* NaNbO2 in P63/mmc, no. 194, temperature: 300, bands: hse06, carriers: holes, doping: 19: AMSET (r²SCAN's bands fitted to HSE06's, with spin-orbit coupling) Seebeck coefficient with 10¹⁹ holes per cm³ at 300 K by AMSET 243 μV/K